Simulation summary

Within GGA-PBEsol, a neutral vacancy on the hydrogen sublattice (site 4 of 4) in ZnN2H4Te [P2_1] (32-atom host supercell, chemical potentials taken from the elemental phases) is found to have a formation energy of 1.9 eV.
Neutral antisite gold on the tin sublattice (site 3 of 3) in Ni2Au3CuSn6 [P-3m1] (36-atom host supercell, chemical potentials taken from the elemental phases) was studied in PET-OMat-S (machine-learned potential), where its formation energy equals 0.6 eV.